## monoclinic HfO2 (P2_1/c, no. 14), Y_Hf center, charge state -1, free-carrier scattering neglected, defect concentration 1 × 10²⁰ cm⁻³
r2SCAN + T-matrix and Boltzmann transport results
remark: this method missed its lab check on dopants that give free carriers; the defect's scattering is probably a little low; the host's anharmonic force constants fit less well than usual
average phonon-defect scattering rate at 1.5 THz due to force-constant changes only: 0.64 ns⁻¹
average phonon-defect scattering rate at 2 THz due to force-constant changes only: 2.0 ns⁻¹
average phonon-defect scattering rate at 3 THz due to force-constant changes only: 9.4 ns⁻¹
average phonon-defect scattering rate at 4 THz due to force-constant changes only: 20 ns⁻¹
average phonon-defect scattering rate at 6 THz due to force-constant changes only: 28 ns⁻¹
average phonon-defect scattering rate at 8 THz due to force-constant changes only: 55 ns⁻¹

## Cu (Fm-3m, no. 225), P_i center, ground-state configuration, P in 6-fold Cu coordination, matrix Cu forced out of lattice positions
r²SCAN results
remark: rough, from a coarse k-mesh
Ω_rel: 21.9 Å3

## Si(100)-p(2×2) (clean, buckled dimers), surface Si atom (bonded to 3 Si, and to F of the adsorbate; 0.3 Å below the adsorbate-free surface's top heavy atom; one of 3 alike) beside reacted SF6 (split into F3S (on Si) and 3 × F (on Si)), coverage 0.85 × 10¹⁴ cm⁻²
r2SCAN+rVV10 results
remark: other products may be lower
smallest bond length d(Si–Si): 2.35 Å
largest bond length d(Si–Si): 2.42 Å
silicon–fluorine bond distance to the adsorbate: 1.61 Å

## a-Al2O3 with a surface OH coverage of 7.2 per nm², Mo(CO)6 adsorbed on a full inhibitor layer of (dimethylamino)trimethylsilane (bound by SiMe3(NMe2) + H* → SiC3H9* + C2H7N; 2.7 per nm²), less one molecule per cell,, 1.11 nm² surface unit cell
r2SCAN+rVV10 results
remark: one patch of a glass that a learned potential made; the slab has a lower form
shortest oxygen–hydrogen distance, from the molecule to the surface: 2.27 Å
precursor Mo height relative to the top of the undisturbed layer (highest heavy atom): 0.0 Å
net charge of the adsorbed molecule by Bader charge analysis: -0.04 e

## O-adsorbed diamond(100) (θ = 7.9 O/nm², clean starting surface: 2×1, symmetric dimers), reaction O(g) → O(surface), surface unit cell of 1.01 nm²
RPBE//r2SCAN+rVV10 results
remark: r2SCAN+rVV10 missed its lab check on metals; a rebuilt layer, which a real surface needn't reach; r2SCAN+rVV10's magnetism here may be an artefact
cumulative average reaction energy up to this coverage, starting from zero: -5.27 eV

## reaction Al(dmap)* → Al* + dmap* on Ni(111), dmap: 1-dimethylamino-2-propoxide
rev-vdW-DF2 results
remark: DFT didn't follow the whole path
length of the breaking Al-O bond in the transition state: 2.46 Å
absolute value of the transition-state imaginary frequency, frozen slab: 119 cm-1
net adsorbate charge at the transition state from Bader analysis: 0.37 e
ZPE correction to the forward barrier: -0.06 eV

## bare Ru(0001), surface Ru atom (bonded to H and 9 Ru; level with the adsorbate-free surface's top heavy atom; one of 3 alike) beside the adsorbed product of the step N2H4 → NHNH2* + H* (N2H4 dissociates at a bond to H), coverage 0.99 per nm²
r2SCAN ΔSCF on r2SCAN+rVV10 geometries results
remark: the product may have lower forms
Fermi-referenced Ru 3d5/2 XPS binding energy calibrated to a single measured peak: 279.69 eV
XPS chemical shift of Ru 3d5/2 from the substrate component: -0.30 eV
initial-state contribution to the Ru 3d5/2 core-level shift relative to the substrate peak: -0.23 eV
Ru 3d5/2 final-state shift vs. the substrate line: -0.07 eV

## fluorinated bixbyite In2O3(111) with 3.4 F/nm², reaction In* + F* + HCOOH(g) → In(HCOO)* + HF(g) at a top In atom (originally bonded to 3 O and 3 F), surface unit cell of 1.78 nm²
HSE06-D3(BJ)//r2SCAN+rVV10 results
remark: not checked against measurements; a state may be metastable
energy of reaction for ligand uptake: -0.11 eV

## ZrPdSb (Pnma), r2SCAN structure, axes b < a < c
r²SCAN results
mean Fermi velocity vF: 3.56 ×10⁵ m/s

## decomposition step of surface-bound cyclic CH(CH2CH3)CH2CH2CH2CH2 to cyclic C(CH2CH3)CH2CH2CH2CH2 plus adsorbed H on Al/Co-terminated CoAl(110)
optB88-vdW//rev-vdW-DF2 results
remark: not checked against measurements
energy change of the surface reaction, each species adsorbed on its own: 0.48 eV

## Si0.5Ge0.5(100)-(2×1) slab whose dimer atoms each carry one H, surface Si atom (bonded to H, Si and Ge, and to C of the adsorbate; level with the adsorbate-free surface's top heavy atom) beside reacted AlEt3 (split into C4H10Al (on Ge) and C2H5 (on Si)), coverage 0.82 × 10¹⁴ cm⁻²
r2SCAN ΔSCF on r2SCAN+rVV10 geometries results
remark: its lab check passed, but had no case like this; one random arrangement of the alloy; other products may be lower
Si 2p3/2 XPS peak position on a binding-energy scale zeroed at the adsorbate-free surface's vacuum level and calibrated with one measured line: 104.46 eV
XPS chemical shift of Si 2p3/2 from the substrate component: 0.50 eV
initial-state contribution to the Si 2p3/2 core-level shift relative to the substrate peak: 0.05 eV
Si 2p3/2 final-state shift vs. the substrate line: 0.45 eV

## single Mo impurity atom in glassy SiOₓ with x = 1.5, lowest-energy site per supercell, averaged over supercells
HSE06 on r2SCAN geometries results
remark: not checked against measurements; the glass is a bond-switching model
ε(2+/+) − Ev: 0.18 eV
ε(+/0) − Ev: 0.89 eV

## hydroxylated anatase TiO2(001), with 4.7 terminal OH per nm², C atom (in C6H19N2Si, which has no bond to the surface; bonded to 3 H and N; C-N 1.46 Å) of reacted SiMe2(NMe2)2 (turned into C6H19N2Si (with H from the slab, with no bond to the surface)), coverage 0.78 per nm²
PBEsol ΔSCF on r2SCAN+rVV10 geometries results
remark: not checked against measurements; the real surface's full reconstruction is left out; other products may be lower
C 1s CLS (ref.: C bonded to 3 H and 1 N in BDMADMS gas): 0.06 eV

## clean (0001) surface of cobalt, reaction AcOH → OAc* + H* (by O-H scission; AcOH = acetic acid), 0.84 nm² surface unit cell
RPBE//r2SCAN+rVV10 results
remark: not checked against measurements
E(adsorbed products) − E(separated reactants), with the surface annealed: -0.43 eV

## β-Si3N4(0001) with 6.0 NH2 and 6.0 NH per nm², reaction N-H* + CoCp2 → N-Co(C5H5)* + CpH (first ligand exchange), 1.50 nm² cell
transition-state theory on rev-vdW-DF2//r2SCAN+rVV10 results
remark: r2SCAN+rVV10 missed its lab check on barriers; a spin crossing wasn't calculated
log10 k (s⁻¹) for barrier crossing from the adsorbed state, 100 °C: -13.1
log10 k (s⁻¹) for barrier crossing from the adsorbed state, 200 °C: -7.7
log10 k (s⁻¹) for barrier crossing from the adsorbed state, 300 °C: -4.2
log10 k (s⁻¹) for barrier crossing from the adsorbed state, 400 °C: -1.8

## NbSi2 (P6_222, no. 180), freestanding (0001) thin film (t = 0.88 nm), 4 monolayers, 300 K, transport along [11-20]
PBEsol on rescaled r2SCAN geometries results
remark: not checked against measurements
ballistic Landauer conductance per width: 7.06 G₀/nm
ballistic electrical conductance divided by cross-section area: 0.625 ×10¹⁵ S/m²
per-area ballistic conductance ratio (G/A)/(G/A)_bulk: 1.74
bulk-normalized conductivity (CRTA, same τ as bulk): 1.50